Calculated properties

Within DFT (r2SCAN), an In atom (bonded to 5 O at 2.09 to 2.15 Å) in amorphous indium-zinc oxide (2:1 In:Zn) (quenched structure 6, no defects) (remark: such values missed their lab check, which had only other elements; a learned potential made the glass) is found to have a quadrupole coupling C_Q of ¹¹⁵In of 133 MHz and a field-gradient asymmetry η of 0.49. An In atom (bonded to 5 O; 3.38 Å from the defect) at an O vacancy (charge +2; the missing O was bonded to 3 In; nearest metals In at 2.3 Å, In at 2.4 Å, In at 2.5 Å, Zn at 3.2 Å and In at 3.4 Å) in amorphous In-Ga-Zn oxide (In:Ga:Zn = 2:1:2) was studied in LAK on r2SCAN geometries (remark: such values missed their lab check, which had only other elements; a learned potential made the glass; includes a lasting rearrangement of the glass), where its quadrupole coupling C_Q of ¹¹⁵In equals -286 MHz.